DFT results

PET-OMat-S (machine-learned potential) predicts that Fe3PtPdNi7 [Fmmm] has a volume per atom of 11.9 Å³/atom.
sX-LDA predicts that Au2ScInS4 [P2221] (in the Ag2ScInS4 lattice) has a calculated minimum vertical band gap of 2.029 eV.
PBEsol gives Ge3Si4C5 [P3m1] a density of states N(E) averaged over approximately EF ± 0.4 eV of 0.190 states/eV per atom.
HSE06 predicts that Li14MnCuO9 [P3] ((0001) in-plane biaxial strain of +3%, no out-of-plane cell relaxation) (remark: doubtful) has a calculated bandgap energy of 0.96 eV.
vdW-DF3-opt1 gives InSn2 [I4/mmm] a density of states N(E) averaged over approximately EF ± 0.2 eV of 0.515 states/eV per atom and a Fermi velocity averaged over the Fermi surface of 11.10 10⁵ m/s.
HSE06 predicts that La2TaNbO8 [P2] (+1.5% shear strain between [100] and [010]) has a calculated minimum vertical band gap of 5.378 eV, a reciprocal of the direction-averaged inverse hole effective mass of 1.784 m_e, a strain energy of 0.558 meV per atom and a tangential stress of 0.865 GPa.
LDA gives TaW2C [Cmmm] a density of states N(E) averaged over approximately EF ± 0.2 eV of 0.634 states/eV per atom and a Fermi velocity averaged over the Fermi surface of 3.529 10⁵ m/s.
MGGAC predicts that MgSnH6 [P312] has a calculated bandgap energy of 1.93 eV.
PBEsol predicts that CsBiS2 [R3m] (remark: without LO-TO splitting) has a highest Γ-point phonon frequency of 248 cm⁻¹.
SevenNet-l3i5 (machine-learned potential) predicts that HfV2CrC4 [R3m] has a volume per atom of 9.7 Å³/atom.
HSE06 predicts that Pd5Ni [C2/m] (remark: doubtful: the cell isn't fully relaxed) has a density of states N(E) averaged over approximately EF ± 0.2 eV of 0.509 states/eV per atom, a spin polarization ratio near the Fermi energy of -56.79 % and a maximum site-projected spin moment of 1.569 μB.
PBEsol predicts that Cs2RbFeF6 [I4/m] (ferromagnetic) has a volume per atom of 19.3 Å³/atom.